Calculated properties

According to Boltzmann equation in r2SCAN+U, FO$_2$W (C2/c) (remark: without scattering by spins) has a κ$_L$,max/κ$_L$,min at 300 K from the r²SCAN+U phonon BTE of 1.27, a smallest principal value of the lattice thermal conductivity tensor at 300 K from the Boltzmann transport equation with r²SCAN+U of 10.12 W/m-K and an average κ$_{lat}$ (r2SCAN+U, 300 K) of 11.9 W/m-K.
According to r2SCAN+rVV10, Ba$_3$Cu$_2$Pd$_2$ (R$\bar{3}$m) has a ρ of 5.74 g/cm³, an energy above the lowest-energy combination of other phases of 35 meV per atom, a cohesive energy E$_c$ of 3.72 eV per atom and a density of states at the Fermi energy of 0.61 per eV per atom.
At the r2SCAN+rVV10 level, Ag$_3$O (P$\bar{3}$1m) shows a bulk modulus B$_0$ of 122 GPa.
According to r2SCAN+rVV10, a F$_{11}$Ga$_3$N$_2$O$_2$(001) slab (P$\bar{1}$) has a specific surface energy of 0.14 J m-2.
According to DD-r2SCANH with spin-orbit coupling, As$_4$BCuSi$_2$ (I$\bar{4}$) has a lowest direct band-to-band transition energy minus band gap in DD-r2SCANH of 0.12 eV.
According to HSE06, AgCu$_2$P$_7$Sn (P2$_1$/m) has a computed minimum direct energy gap of 1.32 eV, a ρ of 4.63 g/cm³ and an energy above the lowest-energy combination of other phases of 26 meV per atom.
According to r2SCAN, Cu$_{24}$OTe$_{16}$ (Pmm2) has a ρ of 7.58 g/cm³, an energy above the lowest-energy combination of other phases of 93 meV per atom, a cohesive energy E$_c$ of 3.26 eV per atom and a density of states at the Fermi energy of 0.44 per eV per atom.
According to r2SCAN+rVV10, Cu$_7$STl (P4/nmm) has a ρ of 8.87 g/cm³, an energy above the lowest-energy combination of other phases of 32 meV per atom, a cohesive energy E$_c$ of 3.90 eV per atom and a density of states at the Fermi energy of 0.28 per eV per atom.
According to r2SCAN+rVV10, AuS (P2$_1$/c) has a ρ of 9.38 g/cm³, an energy above the lowest-energy combination of other phases of 27 meV per atom and a cohesive energy E$_c$ of 3.51 eV per atom.
At the r2SCAN, from the optical spectrum level, Nb$_5$Te$_4$ (I4/m) shows a Drude plasma frequency of 2.79 eV.
According to r2SCAN, the (11-20) surface of Na3Li3Lu4O9 (R3m) has a specific surface energy of 1.17 J m-2.
According to r2SCAN, Ag$_3$Sn (P6$_3$/mmc) has a bulk modulus B$_0$ of 88 GPa.
According to r2SCAN+rVV10, a Bi$_2$O$_2$Te(116) slab (I4/mmm) has a specific surface energy of 0.61 J m-2.
According to HSE06, Sc2PdB3C3Bi (R3) has a computed minimum direct energy gap of 0.51 eV.
At the r2SCAN level, O$_{12}$Sr$_4$Ta$_3$Ti (Im$\bar{3}$m) shows a ρ of 7.32 g/cm³, an energy above the lowest-energy combination of other phases of 36 meV per atom, a cohesive energy E$_c$ of 6.73 eV per atom and a density of states at the Fermi energy of 0.22 per eV per atom.
According to r2SCANh, AgAu$_2$KNa$_2$Se$_3$ (C2/m) has a computed minimum direct energy gap of 2.91 eV, a computed energy gap including spin-orbit interaction of 2.82 eV, a ρ of 5.34 g/cm³ and an energy above the lowest-energy combination of other phases of 46 meV per atom.
At the BSE on r2SCAN level, c-O$_2$Zr shows an oxygen K-edge XANES linear dichroic signal of 0.00 Mb and a Bethe-Salpeter exciton binding energy E$_b$ of the first O 1s absorption peak of 0.8 eV.
According to r2SCAN, δ′-NTi$_2$ (I4$_1$/amd) has a hyperbolic bandwidth of 0.00 eV, a chroma C* of 1, a L* of 78, a redness (a*) of 0.00, a b* of 1 and a minimum plasma energy over polarizations of 2.72 eV.
At the r2SCAN level, an AgAl$_2$In$_4$Li$_5$Te$_{12}$(031) slab (C2) shows a specific surface energy of 0.36 J m-2.
According to r2SCAN+U, MgNiO2 (R-3m) has a maximum local magnetic moment of 1.69 Bohr magnetons, a saturation magnetic polarisation J$_s$ of 0.00 T and an E(lowest non-FM order) − E(FM) of -3 meV per magnetic atom.
According to r2SCAN+rVV10, Sn2AsTe (R-3m) has a magnetic moment per atom of 0.00 μB per atom.
At the rev-vdW-DF2 level, F$_3$N (Pa$\bar{3}$) shows a formation energy from the elements of -0.53 eV per atom.
At the r2SCAN level, In$_2$SbTe (R$\bar{3}$m) shows a bulk modulus B$_0$ of 52 GPa.
According to PBEsol, a NiRhY$_2$(111) slab (Fm$\bar{3}$m) (no spin) has a workfunction of 3.10 eV.
At the r2SCAN level, Al$_2$B$_3$ (R$\bar{3}$m) shows a computed band gap of 0.00 eV.
According to r2SCAN+rVV10, As$_2$K$_2$Na$_2$Zn (R$\bar{3}$m) has a formation energy from the elements of -0.51 eV per atom.
According to ensemble Monte Carlo (on r2SCAN's valleys corrected by HSE06), anti-La2O3-type Mg$_3$N$_2$ (bands: hse06, direction: fastest, kelvin: 600, field: 100, length: 50) has a peak electron drift velocity at 600 K of 2.25 10⁷ cm/s, a field required for 90% of maximum electron velocity at 600 K of 220 kV/cm, a field strength at which the electron velocity peaks at 600 K of 300 kV/cm, a (v$_{peak}$ − v$_d$(2E_peak))/v$_{peak}$ for electrons at 600 K of 35 %, an electron v$_d$ at 100 kV/cm, 600 K of 1.06 10⁷ cm/s and an ensemble-averaged electron energy at a field of 100 kV/cm and a lattice temperature of 600 K of 0.103 eV.
According to r2SCAN, CsO$_3$V (Pbcm) (temperature: 300) has a κ$_L$ along the highest-κ direction at 300 K (r2SCAN, BTE) of 1.71 W/m-K, an average LTC at 300 K excluding isotope scattering, from r2SCAN Boltzmann transport calculations of 0.94 W/m-K, a four-phonon scattering fraction for heat-carrying modes at 300 K from the Boltzmann transport equation with r2SCAN of 33.0 %, a κ-weighted median phonon MFP (r2SCAN, BTE, 300 K) of 2.2 nm, an a-axis lattice thermal conductivity at 300 K (r2SCAN, phonon BTE) of 0.46 W/m-K and a BTE-calculated b-direction phonon thermal conductivity κ$_{ph}$ at 300 K in r2SCAN of 0.62 W/m-K.
According to r2SCAN, CsSnBi (Imm2) has a κ$_L$ along the highest-κ direction at 300 K (r2SCAN, BTE) of 0.25 W/m-K.
According to r2SCANh, GaO$_4$V (C2/m) has an average volume per atom of 11.2 Å3/atom.
According to DD-RSH-CAM with spin-orbit coupling, pyrostilpnite Ag$_3$S$_3$Sb has a computed DD-RSH-CAM direct–fundamental gap difference E$_g$,dir − E$_g$ of 0.03 eV.
According to strained cells' levels (r2SCAN, without spin-orbit coupling), Ni$_3$O$_{14}$PdTl$_4$ (R$\bar{3}$m) (temperature: 900, bands: hse06, carriers: electrons, doping: 19) has a conduction-band deformation potential of 3.2 eV.